[DD-PBE0 on HSE06 geometries] 4H-SiC (space group P63mc), complex formed by substitutional vanadium on the silicon site and substitutional phosphorus on the silicon site, 4H polytype, charge 0, spin 1, on the quasi-cubic site of Si and the quasi-cubic site of Si, about C1 symmetry, nucleus: V with 4 C at 2.01 to 2.06 Å, part of the defect and with the most spin: Voronoi spin population of the atom = 1.828 electrons
[r²SCAN on HSE06 geometries] alpha-Al2O3 (space group R-3c), Ru on Al's site, charge -2, spin 1/2, about C1 symmetry, nucleus: Ru with 6 O at 2.10 to 2.30 Å, part of the defect and with the most spin (remark: this charge is never the stable one): Voronoi spin population of the atom = 0.800 electrons